| formula | symmetry | system | method | electron affinity (EA) [eV] |
|---|---|---|---|---|
| Y2MgVO6 | P21/c | (001) face, 2 O termination above MgV, from the bulk band edges | HSE06 | 3.06 |